DFT results

Ge1 Pd1 S3 (C2/m, #12), Ge$_{S}$ defect, Wyckoff position 4i (0.42, 0, 0.71), at the chemical potential limit that most favours the defect | r2SCAN+rVV10 with HSE06 band edges (remark: further charges may be stable) | formation energy with Fermi level in mid gap 2.42 eV
Bi2 O2 Se1 (C2/c, #15), O$_{Se}$ defect, under the most favorable growth conditions for the defect | r2SCAN+rVV10 with HSE06 band edges (remark: further charges may be stable) | formation energy with Fermi level in mid gap 0.62 eV